| Compound | Symmetry | Method | Computed direct band gap [eV] |
|---|---|---|---|
| orthorhombic Li<sub>2</sub>(N<sub>3</sub>)Cl | Pmc2<sub>1</sub>, No. 26 | DFT-PBE | 4.64 |
| triclinic Mg<sub>2</sub>Be<sub>5</sub>Se<sub>2</sub>I<sub>10</sub> | P1, No. 1 | hybrid DFT (HSE06) | 4.40 |
| monoclinic pentasodium aluminate (Na<sub>5</sub>AlO<sub>4</sub>) | C2/c, No. 15 | DFT-PBE | 2.24 |
| Zn2Sn2AsP3 | P3m1 | hybrid DFT (HSE06) | 0.36 |
| orthorhombic SrMo<sub>2</sub>O<sub>7</sub> | Ibam, No. 72 | DFT (r2SCAN) | 4.12 |
| cubic potassium arsenide (K<sub>3</sub>As) | Fm-3m, No. 225 | hybrid DFT (HSE06) | 1.43 |
| Ca3Bi6Te2Cl8 | R-3m | hybrid DFT (HSE06) | 1.81 |
| Lu6O7S2 | P-3m1 | hybrid DFT (HSE06) | 4.27 |